With DD-r2SCANH with spin-orbit coupling, we obtain for orthorhombic NaNb₃O₈ (space group Ibam, #72) a bandgap difference (lowest direct − fundamental, DD-r2SCANH) of 0.06 eV.
Calculations on the tetragonal Zr₄TaAl₃ (321) surface (space group I4/mcm, #140) with DFT (r2SCAN) yield a surface energy per unit area of 1.95 J/m².
With DFT (r2SCAN), we obtain for cubic La₁₂MgNi₆ (space group Im3̄, #204) a volume of 28.4 Å3/atom.
Calculations on a neutral Ag-site vacancy (V_{Ag}) in orthorhombic Ag₂CdSnTe₂Se₂ (space group Fmm2, #42) with r2SCAN+rVV10 yield a net moment change per monovacancy (ΔM_vac) of 0.00 μ_B.
Calculations on tetragonal Ca₅Sn₃O (space group I4/mcm, #140) with DFT (r2SCAN) (remark: the magnetic order is undecided) yield a maximum local magnetic moment of 0.07 μ_B, a spontaneous magnetization of 0.02 T, an absolute spin polarisation at the Fermi level of 28 % and a lowest energy among non-FM spin configurations, referenced to FM of 2 meV per magnetic atom.
With r2SCAN+rVV10, we obtain for a neutral Sb vacancy in NaSb(PO4)2 (space group C2/m) a net moment change per monovacancy (ΔM_vac) of 1 μ_B.
With DFT (r2SCAN), we obtain for tetragonal Gd₄Ni₃Bi₈ (space group P4̄m2, #115) an elongation of the Wulff shape of 1, a flatness of the crystal's equilibrium form of 1.2, an area-averaged γ of the equilibrium crystal shape (ECS) of 0.69 J/m², an E_form (5 nm NP) of -0.400 eV/atom and a sphericity of the equilibrium crystal shape of 0.93.
With DD-r2SCANH with spin-orbit coupling, we obtain for wurtzite ZnSe a bandgap difference (lowest direct − fundamental, DD-r2SCANH) of 0.00 eV.